Computed values

With HSE06 ΔSCF on r2SCAN geometries, we obtain for the Mg-H pair (Mg_Ga–H_i) in GaAs (charge 0, atom: As with 1 H at 1.52 Å and 3 Ga at 2.46 to 2.49 Å, 1.5 Å from the defect) (remark: such values missed their lab check; one k-point can split like atoms by about 0.3 eV) a ΔEB(As 3d) relative to the perfect crystal of 0.69 eV.